[SevenNet-0 (machine-learned potential)] CdZnSeTe in P3m1, uniaxial strain ∥ [11-20]: +1.6%, transverse dimensions constant: softest optical mode frequency at q = 0 (negative if unstable) = 40.44 cm⁻¹
[HSE06@PBE] Ba2LaTaO6 in Fm-3m: theoretical E_g^dir = 5.194 eV
[PBE+D3(BJ)] HfZrS4 in P2/m: lattice parameter along the a axis = 5.743 Å, cell length b = 3.622 Å, length of lattice vector c = 6.269 Å, crystal density = 5.068 g/cc, mean NN distance = 2.543 Å, conventional unit-cell parameter β = 90.02 °
[RPBE] Ca2TiMnO6 in P4/mmm (remark: not the ground state): theoretical band-gap energy = 0.00 eV